Calculated properties

Crystal; System; Theory; Shortest bond from adsorbate N to surface Pt [Å]
N* on clean Pt(111); adsorbate surface density 0.94 × 10¹⁸ m⁻²; rev-vdW-DF2; 1.94